PET-MAD-S 1.6 (machine-learned potential) predicts that CdZn4S5 [Imm2] has a mean atomic volume of 21 Å^3/atom.
PBEsol predicts that substitutional Mg on the Sn site in tetragonal La$_3$Sn$_4$Bi [I4/mcm] (substituted fraction x = 1/16) has a density of states N(E) averaged over approximately E$_F$ ± 0.4 eV of 0.580 states/eV per atom.
HSE06 gives a neutral Si antisite on the Nb site in rhombohedral NbSi$_4$C$_5$ [R3m] (pure-element reservoirs, 40-atom supercell) (remark: doubtful: it includes the strain energy of another functional's geometry) an E$_{form}$ of -0.6 eV.
optB88-vdW gives tetragonal MgNbPt$_2$(110) surface [P4/mmm] (d$_{slab}$ = 6.1 Å) a workfunction of 4.6 eV.
HSE06 predicts that tetragonal Hf$_2$Au$_2$In(101) surface [P4$_2$/mnm] (d$_{slab}$ = 10.2 Å) has a workfunction of 3.8 eV.
r2SCAN+rVV10 gives trigonal HfZr$_4$TiN$_6$ [P3m1] a density of states N(E) averaged over approximately E$_F$ ± 0.4 eV of 0.330 states/eV per atom.
r2SCAN+SOC predicts that a neutral B antisite on the Pd site in monoclinic Ba$_2$Pd$_6$BSb [C2/m] (pure-element reservoirs, 30-atom supercell) (remark: doubtful: it includes the strain energy of another functional's geometry) has an E$_{form}$ of 1.7 eV.
rev-vdW-DF2 gives tetragonal Ba$_2$Se$_3$(110) surface [I4$_1$md] (d$_{slab}$ = 6.4 Å) a theoretical band-gap energy of 1.1 eV.
HSE06 predicts that a (100)-cut slab of ScTe$_4$ (thickness: approx. 13 Å) (remark: doubtful: this k-mesh is coarse for a metal) has an E$_{vac}$ − E$_{CBM}$ of 4.8 eV.
PBEsol predicts that a neutral W-on-Mo antisite in WMoSiGe3 [Amm2] (36-atom cell, from the pure elements) has an E$_{form}$ of 0.6 eV.
LDA gives orthorhombic H$_2$HgNBr [Pmma] a polycrystalline shear wave velocity of 1.397 km/s and a Debye temperature from elastic constants of 189.9 K.
HISS+SOC predicts that tetragonal CeRu4Sn6 [I-42m, tetragonal] (remark: doubtful: the gap is so narrow that the bands may be crossed or inverted) has a theoretical band-gap energy of 0.1 eV.